crystal	space group	case	theory	remark	result
aluminum nitride (AlN)	-	Hf–Zr defect pair (Hf_{Al}–Zr_{Al}), charge +1, spin 1/2, about C1 symmetry, nucleus: N with 2 Al at 1.85 to 1.87 Å, 1 Hf at 2.04 Å and 1 Zr at 2.08 Å, 2.08 Å from the atom with the most spin	PBEsol on HSE06 geometries	-	isotropic ¹⁴N hyperfine coupling a -0.57 MHz; axial ¹⁴N hyperfine coupling b (A∥ = a + 2b) 2.31 MHz; quadrupole coupling eQVzz/h of ¹⁴N 0.86 MHz; net spin on the atom (in its Voronoi cell) 0.071 electrons
BN	F-43m	Mg on B's site, charge 0, spin 1/2, about C3v symmetry, nucleus: N with 3 B at 1.53 Å and 1 Mg at 1.87 Å, with the most spin	r2SCAN on HSE06 geometries	in a test radical the isotropic part was over 25% off the all-electron value	isotropic ¹⁴N hyperfine coupling a 21.5 MHz; axial ¹⁴N hyperfine coupling b (A∥ = a + 2b) 17.6 MHz